Relaxed structures from a DFT study of these cases:
- a 2-atom Sb cluster on bare MgO(100)
- a single Sb adatom on bare MgO(100)
- a 3-atom Sb cluster on bare MgO(100)
- a 4-atom Sb cluster on bare MgO(100)
- a 5-atom Sb cluster on bare MgO(100)
- a 6-atom Sb cluster on bare MgO(100)

They can include metastable forms and reference structures, such as a clean host or a free molecule. Learned potentials proposed many of the starting structures, and made any amorphous part.

A slab (Mg48O48Sb, net moment 1 μB), relaxed in r2SCAN+rVV10 with the first 32 atoms held:
97
Lattice="11.8655 0 0 0 11.8655 0 0 0 22.7" pbc="T T F"
O 1.465 1.476 2
O 4.431 1.476 2
O 7.398 1.476 2
O 10.364 1.476 2
Mg 2.948 2.96 2.04
Mg 5.915 2.96 2.04
Mg 8.881 2.96 2.04
Mg 11.847 2.96 2.04
O 1.465 4.443 2
O 4.431 4.443 2
O 7.398 4.443 2
O 10.364 4.443 2
Mg 2.948 5.926 2.04
Mg 5.915 5.926 2.04
Mg 8.881 5.926 2.04
Mg 11.847 5.926 2.04
O 1.465 7.409 2
O 4.431 7.409 2
O 7.398 7.409 2
O 10.364 7.409 2
Mg 2.948 8.892 2.04
Mg 5.915 8.892 2.04
Mg 8.881 8.892 2.04
Mg 11.847 8.892 2.04
O 1.465 10.376 2
O 4.431 10.376 2
O 7.398 10.376 2
O 10.364 10.376 2
Mg 2.948 11.859 2.04
Mg 5.915 11.859 2.04
Mg 8.881 11.859 2.04
Mg 11.847 11.859 2.04
O 2.94 0.001 4.133
O 11.858 0.004 4.144
Mg 1.465 1.476 4.095
Mg 4.43 1.48 4.128
Mg 7.398 1.476 4.117
Mg 10.365 1.472 4.128
O 2.937 2.949 4.144
O 5.913 2.961 4.119
O 8.88 2.963 4.116
O 11.855 2.951 4.133
Mg 1.469 4.442 4.128
Mg 4.431 4.442 4.124
Mg 7.395 4.444 4.12
Mg 10.356 4.451 4.113
O 2.949 5.925 4.119
O 5.915 5.926 4.118
O 8.878 5.929 4.117
O 11.844 5.926 4.116
Mg 1.465 7.409 4.117
Mg 4.433 7.406 4.12
Mg 7.398 7.409 4.118
Mg 10.363 7.412 4.12
O 2.951 8.892 4.116
O 5.917 8.89 4.116
O 8.881 8.892 4.118
O 11.846 8.893 4.119
Mg 1.461 10.376 4.128
Mg 4.44 10.367 4.112
Mg 7.401 10.374 4.12
Mg 10.365 10.376 4.124
O 5.915 11.856 4.116
O 8.882 11.858 4.119
O 4.435 1.465 6.219
O 7.398 1.476 6.235
O 10.361 1.488 6.22
Mg 5.92 2.958 6.205
Mg 8.868 2.961 6.201
Mg 11.783 3.024 6.2
O 1.453 4.447 6.219
O 7.396 4.443 6.237
O 4.442 4.454 6.236
O 10.347 4.46 6.229
Mg 2.946 5.932 6.205
Mg 5.915 5.927 6.204
Mg 8.876 5.931 6.201
Mg 11.845 5.939 6.201
O 1.465 7.409 6.235
O 4.431 7.407 6.237
O 7.398 7.409 6.238
O 10.364 7.411 6.237
Mg 2.95 8.879 6.2
Mg 5.92 8.887 6.201
Mg 8.88 8.891 6.204
Mg 11.85 8.887 6.205
O 1.477 10.372 6.219
O 4.448 10.358 6.229
O 7.399 10.376 6.237
O 10.353 10.364 6.237
Mg 3.012 11.794 6.2
Mg 5.928 11.857 6.201
Mg 8.875 11.861 6.205
O 1.465 1.476 6.327
Mg 2.996 3.008 6.284
Mg 11.799 11.81 6.284
Sb 1.465 1.476 8.487

A slab (Mg48O48Sb, net moment 1 μB), relaxed in PBEsol with the first 32 atoms held:
97
Lattice="11.8655 0 0 0 11.8655 0 0 0 22.7" pbc="T T F"
O 1.465 1.476 2
O 4.431 1.476 2
O 7.398 1.476 2
O 10.364 1.476 2
Mg 2.948 2.96 2.04
Mg 5.915 2.96 2.04
Mg 8.881 2.96 2.04
Mg 11.847 2.96 2.04
O 1.465 4.443 2
O 4.431 4.443 2
O 7.398 4.443 2
O 10.364 4.443 2
Mg 2.948 5.926 2.04
Mg 5.915 5.926 2.04
Mg 8.881 5.926 2.04
Mg 11.847 5.926 2.04
O 1.465 7.409 2
O 4.431 7.409 2
O 7.398 7.409 2
O 10.364 7.409 2
Mg 2.948 8.892 2.04
Mg 5.915 8.892 2.04
Mg 8.881 8.892 2.04
Mg 11.847 8.892 2.04
O 1.465 10.376 2
O 4.431 10.376 2
O 7.398 10.376 2
O 10.364 10.376 2
Mg 2.948 11.859 2.04
Mg 5.915 11.859 2.04
Mg 8.881 11.859 2.04
Mg 11.847 11.859 2.04
O 2.941 0.001 4.146
Mg 1.465 1.476 4.106
Mg 4.43 1.481 4.143
Mg 7.398 1.476 4.132
Mg 10.366 1.472 4.144
O 5.914 2.961 4.132
O 8.88 2.962 4.129
O 11.855 2.952 4.146
Mg 1.469 4.441 4.144
Mg 4.43 4.441 4.139
Mg 7.395 4.444 4.134
Mg 10.356 4.451 4.127
O 2.949 5.925 4.132
O 5.915 5.926 4.131
O 8.878 5.929 4.129
O 11.845 5.926 4.129
Mg 1.465 7.409 4.132
Mg 4.433 7.406 4.134
Mg 7.398 7.409 4.132
Mg 10.363 7.412 4.134
O 2.951 8.892 4.129
O 5.917 8.889 4.129
O 8.881 8.892 4.131
O 11.846 8.893 4.132
Mg 1.461 10.377 4.144
Mg 4.439 10.368 4.127
Mg 7.401 10.374 4.134
Mg 10.365 10.377 4.139
O 5.915 11.856 4.129
O 8.882 11.858 4.132
O 11.858 0.004 4.158
O 2.938 2.949 4.158
O 4.437 1.465 6.249
O 10.359 1.488 6.249
Mg 5.92 2.958 6.23
Mg 8.868 2.962 6.226
Mg 11.784 3.023 6.228
O 1.453 4.448 6.249
Mg 2.946 5.931 6.23
Mg 5.916 5.927 6.228
Mg 8.876 5.931 6.226
Mg 11.845 5.939 6.226
Mg 2.95 8.88 6.226
Mg 5.92 8.887 6.226
Mg 8.88 8.891 6.228
Mg 11.849 8.887 6.23
O 1.477 10.37 6.249
Mg 3.011 11.795 6.228
Mg 5.927 11.857 6.226
Mg 8.876 11.861 6.23
O 1.465 1.476 6.338
O 7.398 1.476 6.265
Mg 2.995 3.007 6.318
O 7.396 4.443 6.266
O 4.444 4.455 6.266
O 10.346 4.461 6.258
O 1.465 7.409 6.265
O 4.432 7.407 6.266
O 7.398 7.409 6.268
O 10.364 7.411 6.266
O 4.45 10.357 6.258
O 7.399 10.375 6.266
O 10.352 10.363 6.266
Mg 11.8 11.811 6.318
Sb 1.465 1.476 8.501

A slab (Mg48O48Sb, net moment 1 μB), relaxed in rev-vdW-DF2 with the first 32 atoms held:
97
Lattice="11.8655 0 0 0 11.8655 0 0 0 22.7" pbc="T T F"
O 1.465 1.476 2
O 4.431 1.476 2
O 7.398 1.476 2
O 10.364 1.476 2
Mg 2.948 2.96 2.04
Mg 5.915 2.96 2.04
Mg 8.881 2.96 2.04
Mg 11.847 2.96 2.04
O 1.465 4.443 2
O 4.431 4.443 2
O 7.398 4.443 2
O 10.364 4.443 2
Mg 2.948 5.926 2.04
Mg 5.915 5.926 2.04
Mg 8.881 5.926 2.04
Mg 11.847 5.926 2.04
O 1.465 7.409 2
O 4.431 7.409 2
O 7.398 7.409 2
O 10.364 7.409 2
Mg 2.948 8.892 2.04
Mg 5.915 8.892 2.04
Mg 8.881 8.892 2.04
Mg 11.847 8.892 2.04
O 1.465 10.376 2
O 4.431 10.376 2
O 7.398 10.376 2
O 10.364 10.376 2
Mg 2.948 11.859 2.04
Mg 5.915 11.859 2.04
Mg 8.881 11.859 2.04
Mg 11.847 11.859 2.04
Mg 1.465 1.476 4.124
Mg 7.398 1.476 4.148
O 5.914 2.961 4.149
O 8.88 2.962 4.146
Mg 10.356 4.451 4.143
O 2.949 5.925 4.149
O 5.915 5.926 4.149
O 8.878 5.929 4.147
O 11.845 5.926 4.146
Mg 1.465 7.409 4.148
Mg 4.433 7.407 4.15
Mg 7.398 7.409 4.148
O 2.951 8.892 4.146
O 5.917 8.89 4.147
O 8.881 8.892 4.149
O 11.846 8.893 4.149
Mg 4.439 10.368 4.143
Mg 7.4 10.374 4.15
O 5.915 11.856 4.146
O 8.882 11.858 4.149
O 2.941 0.001 4.163
O 11.858 0.004 4.174
Mg 4.43 1.481 4.159
Mg 10.365 1.472 4.159
O 2.938 2.949 4.174
O 11.855 2.952 4.163
Mg 1.469 4.442 4.159
Mg 4.43 4.442 4.155
Mg 7.395 4.444 4.15
Mg 10.363 7.412 4.15
Mg 1.461 10.377 4.159
Mg 10.365 10.377 4.155
O 4.435 1.465 6.278
O 7.398 1.476 6.295
O 10.361 1.488 6.278
Mg 5.92 2.957 6.267
Mg 8.868 2.961 6.262
Mg 11.786 3.022 6.261
O 1.454 4.447 6.278
O 7.396 4.443 6.296
O 4.442 4.454 6.296
O 10.347 4.46 6.289
Mg 2.946 5.931 6.267
Mg 5.915 5.927 6.266
Mg 8.876 5.931 6.263
Mg 11.846 5.938 6.262
O 1.465 7.409 6.295
O 4.431 7.407 6.296
O 7.398 7.409 6.298
O 10.364 7.411 6.296
Mg 2.95 8.88 6.262
Mg 5.919 8.887 6.263
Mg 8.88 8.892 6.266
Mg 11.85 8.887 6.267
O 1.476 10.372 6.278
O 4.448 10.359 6.288
O 7.399 10.376 6.296
O 10.353 10.365 6.296
Mg 3.01 11.797 6.261
Mg 5.927 11.857 6.262
Mg 8.876 11.861 6.267
O 1.465 1.476 6.389
Mg 2.994 3.006 6.351
Mg 11.801 11.812 6.351
Sb 1.465 1.477 8.584

A slab (Mg48O48Sb2), relaxed in r2SCAN+rVV10 with the first 32 atoms held:
98
Lattice="11.8655 0 0 0 11.8655 0 0 0 22.7" pbc="T T F"
O 1.465 1.476 2
O 4.431 1.476 2
O 7.398 1.476 2
O 10.364 1.476 2
Mg 2.948 2.96 2.04
Mg 5.915 2.96 2.04
Mg 8.881 2.96 2.04
Mg 11.847 2.96 2.04
O 1.465 4.443 2
O 4.431 4.443 2
O 7.398 4.443 2
O 10.364 4.443 2
Mg 2.948 5.926 2.04
Mg 5.915 5.926 2.04
Mg 8.881 5.926 2.04
Mg 11.847 5.926 2.04
O 1.465 7.409 2
O 4.431 7.409 2
O 7.398 7.409 2
O 10.364 7.409 2
Mg 2.948 8.892 2.04
Mg 5.915 8.892 2.04
Mg 8.881 8.892 2.04
Mg 11.847 8.892 2.04
O 1.465 10.376 2
O 4.431 10.376 2
O 7.398 10.376 2
O 10.364 10.376 2
Mg 2.948 11.859 2.04
Mg 5.915 11.859 2.04
Mg 8.881 11.859 2.04
Mg 11.847 11.859 2.04
O 2.936 0.005 4.149
O 11.854 0.004 4.134
Mg 1.468 1.473 4.106
Mg 4.431 1.47 4.13
Mg 7.396 1.475 4.12
Mg 10.361 1.475 4.123
O 2.938 2.953 4.134
O 5.915 2.963 4.117
O 8.883 2.96 4.12
O 11.855 2.952 4.133
Mg 1.466 4.446 4.123
Mg 4.437 4.448 4.118
Mg 7.397 4.444 4.121
Mg 10.358 4.449 4.118
O 2.949 5.924 4.119
O 5.916 5.927 4.118
O 8.88 5.927 4.118
O 11.847 5.924 4.12
Mg 1.466 7.411 4.12
Mg 4.433 7.412 4.121
Mg 7.397 7.41 4.119
Mg 10.363 7.41 4.121
O 2.949 8.89 4.117
O 5.918 8.889 4.116
O 8.88 8.891 4.118
O 11.844 8.891 4.116
Mg 1.471 10.375 4.13
Mg 4.431 10.376 4.125
Mg 7.396 10.374 4.121
Mg 10.36 10.37 4.118
O 5.917 11.859 4.117
O 8.883 11.858 4.119
O 4.437 1.487 6.221
O 7.4 1.476 6.239
O 10.368 1.474 6.234
Mg 2.997 2.998 6.205
Mg 5.922 2.959 6.203
Mg 8.872 2.96 6.204
Mg 11.801 3.006 6.206
O 1.467 4.439 6.233
O 7.398 4.443 6.239
O 4.441 4.453 6.235
O 10.354 4.453 6.235
Mg 2.951 5.935 6.204
Mg 5.917 5.93 6.204
Mg 8.877 5.93 6.203
Mg 11.847 5.935 6.205
O 1.465 7.406 6.239
O 4.432 7.407 6.239
O 7.398 7.409 6.239
O 10.364 7.409 6.239
Mg 2.95 8.891 6.208
Mg 5.916 8.89 6.203
Mg 8.877 8.89 6.204
Mg 11.848 8.885 6.202
O 1.454 10.368 6.217
O 4.45 10.358 6.217
O 7.4 10.375 6.239
O 10.353 10.366 6.235
Mg 11.81 11.809 6.207
Mg 5.916 11.856 6.206
Mg 8.872 11.856 6.204
Mg 2.99 11.815 6.299
O 1.451 1.493 6.373
Sb 1.28 1.66 8.704
Sb 2.91 11.792 9.578

A slab (Mg48O48Sb2), relaxed in r2SCAN+rVV10 with the first 32 atoms held:
98
Lattice="11.8655 0 0 0 11.8655 0 0 0 22.7" pbc="T T F"
O 1.465 1.476 2
O 4.431 1.476 2
O 7.398 1.476 2
O 10.364 1.476 2
Mg 2.948 2.96 2.04
Mg 5.915 2.96 2.04
Mg 8.881 2.96 2.04
Mg 11.847 2.96 2.04
O 1.465 4.443 2
O 4.431 4.443 2
O 7.398 4.443 2
O 10.364 4.443 2
Mg 2.948 5.926 2.04
Mg 5.915 5.926 2.04
Mg 8.881 5.926 2.04
Mg 11.847 5.926 2.04
O 1.465 7.409 2
O 4.431 7.409 2
O 7.398 7.409 2
O 10.364 7.409 2
Mg 2.948 8.892 2.04
Mg 5.915 8.892 2.04
Mg 8.881 8.892 2.04
Mg 11.847 8.892 2.04
O 1.465 10.376 2
O 4.431 10.376 2
O 7.398 10.376 2
O 10.364 10.376 2
Mg 2.948 11.859 2.04
Mg 5.915 11.859 2.04
Mg 8.881 11.859 2.04
Mg 11.847 11.859 2.04
Mg 1.472 1.475 4.13
Mg 4.432 1.476 4.124
Mg 7.394 1.477 4.12
Mg 10.359 1.483 4.116
O 2.949 2.961 4.118
O 5.917 2.962 4.116
O 8.88 2.961 4.117
O 11.845 2.959 4.117
Mg 1.466 4.441 4.119
Mg 4.433 4.441 4.12
Mg 7.396 4.442 4.118
Mg 10.363 4.442 4.12
O 2.949 5.928 4.119
O 5.916 5.925 4.117
O 8.88 5.925 4.117
O 11.846 5.929 4.119
Mg 1.467 7.407 4.124
Mg 4.437 7.405 4.117
Mg 7.397 7.408 4.118
Mg 10.358 7.404 4.116
O 2.936 8.9 4.135
O 5.916 8.888 4.114
O 8.883 8.891 4.118
O 11.856 8.902 4.134
Mg 1.47 10.38 4.1
Mg 4.432 10.381 4.129
Mg 7.395 10.377 4.118
Mg 10.36 10.377 4.122
O 2.936 11.848 4.144
O 11.855 11.848 4.135
O 5.917 11.86 4.116
O 8.883 11.86 4.117
Mg 11.804 0.043 6.202
O 1.457 1.483 6.225
O 4.445 1.492 6.217
O 7.399 1.476 6.236
O 10.354 1.485 6.233
Mg 2.951 2.963 6.204
Mg 5.915 2.96 6.202
Mg 8.877 2.961 6.202
Mg 11.848 2.968 6.203
O 1.465 4.446 6.236
O 4.432 4.444 6.236
O 7.398 4.443 6.237
O 10.364 4.443 6.237
Mg 2.952 5.917 6.202
Mg 5.916 5.923 6.201
Mg 8.877 5.923 6.201
Mg 11.847 5.917 6.203
O 1.466 7.411 6.234
O 4.44 7.399 6.233
O 7.398 7.409 6.235
O 10.355 7.401 6.233
Mg 11.798 8.847 6.205
Mg 3.002 8.854 6.215
Mg 5.923 8.893 6.197
Mg 8.87 8.893 6.201
O 4.443 10.363 6.206
O 7.4 10.375 6.234
O 10.363 10.378 6.228
Mg 5.916 11.859 6.211
Mg 8.87 11.861 6.201
Mg 2.998 0.034 6.295
O 1.451 10.369 6.381
Sb 1.302 10.226 8.73
Sb 3.269 11.571 9.581

A slab (Mg48O48Sb2), relaxed in r2SCAN+rVV10 with the first 32 atoms held:
98
Lattice="11.8655 0 0 0 11.8655 0 0 0 22.7" pbc="T T F"
O 1.465 1.476 2
O 4.431 1.476 2
O 7.398 1.476 2
O 10.364 1.476 2
Mg 2.948 2.96 2.04
Mg 5.915 2.96 2.04
Mg 8.881 2.96 2.04
Mg 11.847 2.96 2.04
O 1.465 4.443 2
O 4.431 4.443 2
O 7.398 4.443 2
O 10.364 4.443 2
Mg 2.948 5.926 2.04
Mg 5.915 5.926 2.04
Mg 8.881 5.926 2.04
Mg 11.847 5.926 2.04
O 1.465 7.409 2
O 4.431 7.409 2
O 7.398 7.409 2
O 10.364 7.409 2
Mg 2.948 8.892 2.04
Mg 5.915 8.892 2.04
Mg 8.881 8.892 2.04
Mg 11.847 8.892 2.04
O 1.465 10.376 2
O 4.431 10.376 2
O 7.398 10.376 2
O 10.364 10.376 2
Mg 2.948 11.859 2.04
Mg 5.915 11.859 2.04
Mg 8.881 11.859 2.04
Mg 11.847 11.859 2.04
Mg 1.465 1.476 4.118
Mg 4.432 1.477 4.119
Mg 7.398 1.476 4.119
Mg 10.364 1.476 4.118
O 2.948 2.959 4.119
O 5.915 2.96 4.119
O 8.882 2.959 4.12
O 11.847 2.959 4.119
Mg 1.466 4.444 4.118
Mg 4.431 4.443 4.119
Mg 7.397 4.443 4.119
Mg 10.364 4.443 4.118
O 2.948 5.926 4.118
O 5.915 5.926 4.119
O 8.881 5.926 4.119
O 11.847 5.926 4.119
Mg 1.465 7.409 4.119
Mg 4.431 7.409 4.119
Mg 7.398 7.409 4.119
Mg 10.364 7.409 4.119
O 2.948 8.893 4.119
O 5.915 8.892 4.118
O 8.881 8.892 4.119
O 11.847 8.892 4.119
Mg 1.465 10.376 4.118
Mg 4.431 10.376 4.119
Mg 7.398 10.375 4.119
Mg 10.364 10.375 4.12
O 2.948 11.859 4.119
O 5.915 11.859 4.119
O 8.882 11.859 4.12
O 11.847 11.86 4.12
O 1.466 1.474 6.235
O 4.431 1.476 6.237
O 7.398 1.477 6.238
O 10.362 1.474 6.239
Mg 2.95 2.96 6.199
Mg 5.914 2.96 6.198
Mg 8.878 2.961 6.199
Mg 11.85 2.963 6.195
O 1.468 4.446 6.233
O 4.432 4.443 6.237
O 7.398 4.443 6.238
O 10.361 4.445 6.235
Mg 2.949 5.927 6.198
Mg 5.914 5.926 6.198
Mg 8.88 5.927 6.198
Mg 11.848 5.927 6.199
O 1.465 7.41 6.238
O 4.431 7.409 6.237
O 7.397 7.41 6.237
O 10.364 7.409 6.238
Mg 2.948 8.893 6.198
Mg 5.914 8.892 6.198
Mg 8.881 8.892 6.198
Mg 11.848 8.892 6.199
O 1.465 10.375 6.237
O 4.432 10.375 6.237
O 7.397 10.375 6.237
O 10.364 10.376 6.238
Mg 2.95 11.858 6.198
Mg 5.914 11.859 6.198
Mg 8.879 11.857 6.2
Mg 11.848 11.855 6.199
Sb 11.58 2.63 9.3
Sb 11.155 2.081 11.677

A slab (Mg48O48Sb2), relaxed in r2SCAN+rVV10 with the first 32 atoms held:
98
Lattice="11.8655 0 0 0 11.8655 0 0 0 22.7" pbc="T T F"
O 1.465 1.476 2
O 4.431 1.476 2
O 7.398 1.476 2
O 10.364 1.476 2
Mg 2.948 2.96 2.04
Mg 5.915 2.96 2.04
Mg 8.881 2.96 2.04
Mg 11.847 2.96 2.04
O 1.465 4.443 2
O 4.431 4.443 2
O 7.398 4.443 2
O 10.364 4.443 2
Mg 2.948 5.926 2.04
Mg 5.915 5.926 2.04
Mg 8.881 5.926 2.04
Mg 11.847 5.926 2.04
O 1.465 7.409 2
O 4.431 7.409 2
O 7.398 7.409 2
O 10.364 7.409 2
Mg 2.948 8.892 2.04
Mg 5.915 8.892 2.04
Mg 8.881 8.892 2.04
Mg 11.847 8.892 2.04
O 1.465 10.376 2
O 4.431 10.376 2
O 7.398 10.376 2
O 10.364 10.376 2
Mg 2.948 11.859 2.04
Mg 5.915 11.859 2.04
Mg 8.881 11.859 2.04
Mg 11.847 11.859 2.04
O 2.935 0.005 4.146
O 11.856 0.005 4.135
Mg 1.47 1.472 4.099
Mg 4.431 1.47 4.129
Mg 7.395 1.475 4.118
Mg 10.361 1.475 4.123
O 2.936 2.952 4.135
O 5.916 2.963 4.115
O 8.883 2.961 4.119
O 11.856 2.95 4.134
Mg 1.466 4.445 4.124
Mg 4.437 4.447 4.117
Mg 7.397 4.444 4.12
Mg 10.358 4.449 4.117
O 2.949 5.924 4.119
O 5.916 5.927 4.118
O 8.88 5.927 4.118
O 11.846 5.924 4.119
Mg 1.466 7.411 4.118
Mg 4.433 7.411 4.12
Mg 7.397 7.41 4.119
Mg 10.363 7.41 4.12
O 2.948 8.89 4.117
O 5.917 8.889 4.116
O 8.88 8.891 4.118
O 11.845 8.893 4.118
Mg 1.472 10.377 4.132
Mg 4.431 10.377 4.125
Mg 7.395 10.374 4.12
Mg 10.359 10.37 4.117
O 5.917 11.858 4.117
O 8.883 11.858 4.118
O 4.441 1.488 6.211
O 7.401 1.476 6.236
O 10.365 1.474 6.231
Mg 3 2.998 6.211
Mg 5.923 2.958 6.2
Mg 8.871 2.959 6.203
Mg 11.798 3.007 6.205
O 1.466 4.44 6.233
O 7.398 4.443 6.237
O 4.44 4.453 6.234
O 10.354 4.452 6.234
Mg 2.95 5.935 6.203
Mg 5.917 5.929 6.203
Mg 8.877 5.929 6.202
Mg 11.848 5.936 6.203
O 1.465 7.406 6.236
O 4.431 7.407 6.237
O 7.398 7.409 6.238
O 10.364 7.409 6.238
Mg 2.95 8.888 6.202
Mg 5.915 8.891 6.202
Mg 8.877 8.89 6.203
Mg 11.849 8.884 6.203
O 1.456 10.37 6.224
O 4.447 10.357 6.216
O 7.4 10.375 6.237
O 10.354 10.367 6.235
Mg 11.807 11.809 6.205
Mg 5.917 11.857 6.208
Mg 8.871 11.857 6.202
Mg 2.996 11.816 6.308
O 1.448 1.488 6.384
Sb 1.294 1.662 8.702
Sb 3.164 0.187 9.565

A slab (Mg48O48Sb2), relaxed in r2SCAN+rVV10 with the first 32 atoms held:
98
Lattice="11.8655 0 0 0 11.8655 0 0 0 22.7" pbc="T T F"
O 1.465 1.476 2
O 4.431 1.476 2
O 7.398 1.476 2
O 10.364 1.476 2
Mg 2.948 2.96 2.04
Mg 5.915 2.96 2.04
Mg 8.881 2.96 2.04
Mg 11.847 2.96 2.04
O 1.465 4.443 2
O 4.431 4.443 2
O 7.398 4.443 2
O 10.364 4.443 2
Mg 2.948 5.926 2.04
Mg 5.915 5.926 2.04
Mg 8.881 5.926 2.04
Mg 11.847 5.926 2.04
O 1.465 7.409 2
O 4.431 7.409 2
O 7.398 7.409 2
O 10.364 7.409 2
Mg 2.948 8.892 2.04
Mg 5.915 8.892 2.04
Mg 8.881 8.892 2.04
Mg 11.847 8.892 2.04
O 1.465 10.376 2
O 4.431 10.376 2
O 7.398 10.376 2
O 10.364 10.376 2
Mg 2.948 11.859 2.04
Mg 5.915 11.859 2.04
Mg 8.881 11.859 2.04
Mg 11.847 11.859 2.04
Mg 1.472 1.475 4.131
Mg 4.431 1.475 4.124
Mg 7.395 1.477 4.12
Mg 10.359 1.482 4.117
O 2.948 2.961 4.117
O 5.917 2.963 4.116
O 8.881 2.961 4.119
O 11.845 2.959 4.118
Mg 1.466 4.441 4.119
Mg 4.433 4.441 4.12
Mg 7.397 4.442 4.119
Mg 10.363 4.442 4.12
O 2.949 5.928 4.119
O 5.915 5.925 4.118
O 8.881 5.925 4.118
O 11.847 5.928 4.12
Mg 1.466 7.407 4.125
Mg 4.436 7.405 4.118
Mg 7.397 7.408 4.119
Mg 10.359 7.404 4.117
O 2.936 8.9 4.135
O 5.916 8.888 4.115
O 8.883 8.891 4.119
O 11.856 8.901 4.133
Mg 1.47 10.38 4.099
Mg 4.431 10.381 4.128
Mg 7.396 10.377 4.119
Mg 10.361 10.376 4.123
O 2.936 11.847 4.146
O 11.855 11.848 4.134
O 5.917 11.86 4.117
O 8.883 11.86 4.119
Mg 11.808 0.041 6.204
O 1.456 1.482 6.224
O 4.446 1.494 6.216
O 7.4 1.476 6.237
O 10.355 1.485 6.234
Mg 2.949 2.963 6.204
Mg 5.916 2.961 6.202
Mg 8.877 2.962 6.203
Mg 11.849 2.967 6.203
O 1.465 4.445 6.236
O 4.431 4.445 6.237
O 7.398 4.443 6.238
O 10.364 4.443 6.238
Mg 2.95 5.917 6.203
Mg 5.917 5.923 6.203
Mg 8.878 5.923 6.202
Mg 11.848 5.917 6.204
O 1.466 7.412 6.234
O 4.44 7.399 6.235
O 7.399 7.409 6.237
O 10.355 7.4 6.234
Mg 11.8 8.848 6.206
Mg 2.999 8.856 6.214
Mg 5.923 8.893 6.199
Mg 8.871 8.893 6.203
O 4.442 10.363 6.207
O 7.401 10.376 6.236
O 10.365 10.378 6.23
Mg 5.916 11.859 6.21
Mg 8.871 11.86 6.203
Mg 2.995 0.033 6.3
O 1.448 10.366 6.375
Sb 1.302 10.211 8.703
Sb 3.217 11.64 9.542

A slab (Mg48O48Sb2), relaxed in r2SCAN+rVV10 with the first 32 atoms held:
98
Lattice="11.8655 0 0 0 11.8655 0 0 0 22.7" pbc="T T F"
O 1.465 1.476 2
O 4.431 1.476 2
O 7.398 1.476 2
O 10.364 1.476 2
Mg 2.948 2.96 2.04
Mg 5.915 2.96 2.04
Mg 8.881 2.96 2.04
Mg 11.847 2.96 2.04
O 1.465 4.443 2
O 4.431 4.443 2
O 7.398 4.443 2
O 10.364 4.443 2
Mg 2.948 5.926 2.04
Mg 5.915 5.926 2.04
Mg 8.881 5.926 2.04
Mg 11.847 5.926 2.04
O 1.465 7.409 2
O 4.431 7.409 2
O 7.398 7.409 2
O 10.364 7.409 2
Mg 2.948 8.892 2.04
Mg 5.915 8.892 2.04
Mg 8.881 8.892 2.04
Mg 11.847 8.892 2.04
O 1.465 10.376 2
O 4.431 10.376 2
O 7.398 10.376 2
O 10.364 10.376 2
Mg 2.948 11.859 2.04
Mg 5.915 11.859 2.04
Mg 8.881 11.859 2.04
Mg 11.847 11.859 2.04
O 8.893 0.006 4.145
O 11.839 0.006 4.134
Mg 1.467 1.475 4.124
Mg 4.433 1.476 4.118
Mg 7.4 1.469 4.131
Mg 10.36 1.471 4.098
O 2.946 2.96 4.12
O 5.915 2.962 4.117
O 8.892 2.951 4.133
O 11.838 2.951 4.133
Mg 1.471 4.449 4.117
Mg 4.432 4.444 4.12
Mg 7.392 4.448 4.117
Mg 10.363 4.446 4.123
O 2.949 5.926 4.118
O 5.914 5.926 4.118
O 8.88 5.924 4.118
O 11.848 5.924 4.12
Mg 1.466 7.41 4.12
Mg 4.432 7.41 4.119
Mg 7.397 7.412 4.121
Mg 10.363 7.411 4.119
O 2.949 8.891 4.118
O 5.912 8.89 4.116
O 8.88 8.89 4.117
O 11.851 8.891 4.115
Mg 1.469 10.37 4.118
Mg 4.433 10.374 4.121
Mg 7.399 10.376 4.125
Mg 10.358 10.376 4.129
O 2.946 11.859 4.119
O 5.913 11.859 4.118
O 1.46 1.475 6.234
O 4.428 1.476 6.237
O 7.393 1.485 6.223
Mg 0.027 3.007 6.205
Mg 2.957 2.959 6.204
Mg 5.907 2.958 6.203
Mg 8.833 3 6.204
O 4.431 4.443 6.238
O 10.362 4.441 6.23
O 1.474 4.452 6.234
O 7.389 4.453 6.234
Mg 2.951 5.93 6.202
Mg 5.912 5.929 6.203
Mg 8.88 5.936 6.202
Mg 11.846 5.936 6.203
O 1.465 7.408 6.238
O 4.431 7.408 6.238
O 7.398 7.407 6.238
O 10.364 7.406 6.237
Mg 2.951 8.89 6.203
Mg 5.913 8.891 6.202
Mg 8.88 8.89 6.209
Mg 11.846 8.884 6.2
O 1.475 10.367 6.234
O 4.429 10.376 6.238
O 7.38 10.36 6.216
O 10.377 10.366 6.208
Mg 0.019 11.808 6.213
Mg 2.957 11.857 6.203
Mg 5.911 11.857 6.204
Mg 8.841 11.811 6.302
O 10.375 1.494 6.376
Sb 10.539 1.653 8.695
Sb 9.079 11.631 9.551
